Simulation summary

PET-OMat-S (machine-learned potential) run on Al2B3N3P2 (space group I-4m2, tetragonal) finished: elastic constant C44 = 68.28 GPa, Poisson's ratio (Hill average) = 0.284, Vickers hardness (empirical estimate) = 13.68 GPa, longitudinal speed of sound in a polycrystal = 9.759 km/s, transverse speed of sound in a polycrystal = 5.360 km/s, elastic Debye temperature = 825.0 K